| compound | case | method | remark | O K-edge absorption threshold (taken at a cross-section of 0.25 Mb) [eV] | center of gravity of the O K-edge absorption from 528 to 548 eV [eV] | O K-edge XAS peak position (1st of 3 peaks) [eV] | hν at the 2nd of 3 O K-edge absorption maxima [eV] | O K-edge absorption peak energy (3rd of 3 peaks) [eV] |
|---|---|---|---|---|---|---|---|---|
| amorphous InGaZnO$_{4}$ (a-InGaZnO$_{4}$) | O atom (neighbours Ga at 1.94 Å (which has 5 O), In at 2.08 Å (6 O), Zn at 2.12 Å (5 O), In at 2.39 Å (6 O); 2.18 Å from the defect) at an O vacancy (charge +2; the missing O was bonded to 1 In and 3 Zn; nearest metals Zn at 2.0 Å, Zn at 2.1 Å, In at 2.3 Å, Zn at 2.6 Å and In at 3.2 Å), 1 eV broadening, energy scale calibrated to ZnO's measured peak | r2SCAN with a full core hole | such values missed their lab check; a learned potential made the glass | 531.65 | 538.69 | 533.9 | 538.8 | 541.3 |